1. Ca8SrAs6 (R-3), T = 600 K: r²SCAN+rVV10 cubic forces at classical thermal displacements percent of harmonic 26, four phonon percent of heat carrying phonons scattering 12, tunnelling percent of conductivity 27
2. PtBaF (R-3m), T = 600 K: r2SCAN meta-GGA cubic forces at classical thermal displacements percent of harmonic 27, four phonon percent of heat carrying phonons scattering 13, tunnelling percent of conductivity 4